Simulation summary

amorphous InGaZnO4 of low density (5.24 g/cm³), O atom (bonded to 1 In, 1 Ga and 1 Zn; 2.70 Å from the defect) at an O vacancy holding two H (charge +2; as one H on metal and a hydroxyl; the missing O was bonded to 2 Ga and 2 Zn; nearest metals Ga at 1.8 Å, Ga at 1.9 Å, Zn at 2.6 Å, Zn at 3.4 Å and Zn at 3.6 Å) by r²SCAN (remark: not checked against measurements; a learned potential made the glass; includes a lasting rearrangement of the glass; without the cell's charged background, about 0.2 eV higher per unit of positive charge; with the core hole its sign may differ) => ΔEB(O 1s, initial state) with respect to the pristine-film O average 0.23 eV, initial-state ΔBE(O 1s) vs. the same atom without the defect -0.03 eV